Formula, Symmetry, Method, Result
Cu2ThP2, P-3m1, LDA, net magnetization 0.00 μB/atom
aragonite-type lead carbonate, -, r2SCAN, energy gain upon hole self-trapping 0.85 eV; STH level depth 2.02 eV
Ru3NaRbAs3, P4mm, r2SCAN+rVV10, formation enthalpy -0.43 eV/atom
bismuth sulfochloride, P21/m, DD-RSH-CAM with spin-orbit coupling, theoretical DD-RSH-CAM minimum direct gap minus fundamental gap 0.29 eV
"GaAs with 50% GaP, doped with 10^18.75 cm⁻³ Be, grown at 850 °C with anion share 0.5", -, HSE (33% exact exchange) defect energies in mass action, log10 of the free hole concentration p in cm⁻³ 18.75; common logarithm of the compensating charge per cubic centimetre 14.39; supersaturation of the dopant -0.360 eV
scheelite-type silver periodate, -, r2SCAN+rVV10, net magnetization 0.00 μB/atom
BaRaH4, Pmc21, HSE06, theoretical minimum direct band gap 4.29 eV
Th3CO3Se, R3m, r2SCAN+rVV10, formation enthalpy -2.90 eV/atom